First-principles data

the asymmetric 27.8° grain boundary (2 -8 7)/(-10 4 1) (Σ13) in L12 Al3Li by r2SCAN + Landauer transport (remark: this method missed its lab check on pure metals' clean boundaries) → RA product 0.728 fΩ m², 1 − T̄ (T̄ = mean electron transmission probability) 40.2 %, Landauer conductance divided by cross-sectional area 0.5519 ×10¹⁵ S/m²